DFT results

Crystal & Case & Functional & Remark & Result \\
\hline
amorphous SiO2 with one OH group to six Si (modelled as Si36O75H6) & reaction Si-O + CH3OH → Si-OCH3 + H-O of one molecule with one Si-O bond, at one 1.63 Å bond picked for a low transition state, with the attacked Si bonded to 4 O, and the leaving O to 2 Si at an angle of 136° to the bond & transition-state theory on r²SCAN+rVV10 & not checked against measurements; the glass is a bond-switching model; other bonds change too; no tunnelling or back reaction & log10 of the prefactor in s⁻¹ (including the zero-point term, 25 °C) 14.9; log10 of the rate constant in s⁻¹ (once the molecule is beside the bond, 400 °C) 9.0; log10 of the rate per bond in s⁻¹ (in equilibrium with the gas at 1 bar, 400 °C) 1.4; log10 of the prefactor in s⁻¹ (including the zero-point term, 400 °C) 13.9; log10 of the rate constant in s⁻¹ (once the molecule is beside the bond, 900 °C) 10.7; log10 of the rate per bond in s⁻¹ (in equilibrium with the gas at 1 bar, 900 °C) 2.8 \\
gas-phase dissociative ionization e⁻ + BH(tBu)2 → B(tBu)2 + H⁺ + 2 e⁻ & - & ωB97M-V//ωB97X-D3(BJ) & not checked against measurements & thermochemical threshold energy at 0 K 17.90 eV \\
beryllium-doped GaP (F-43m) with a dopant concentration of 7.7×10²⁰ atoms/cm³ (3.12% of the gallium replaced) & periodic array of neutral dopants, at the undoped r2SCAN lattice, no spin-orbit coupling & HSE06 on r²SCAN geometries & this method missed its lab check & computed change in the band gap (undoped host with as many holes in jellium) 0.001 eV; optical effective mass (undoped host with as many holes in jellium) 0.449 m_e; unscreened plasma energy (undoped host with as many holes in jellium) 1.54 eV \\
rock salt AlN with Mg on 8.33% of the cation sites and Ge on 8.33% of the cation sites & stress-free, one quasi-random Al40Mg4Ge4N48 cell & r²SCAN+rVV10 & - & effective coordination number of N 5.9; mean bond length of N 2.029 Å \\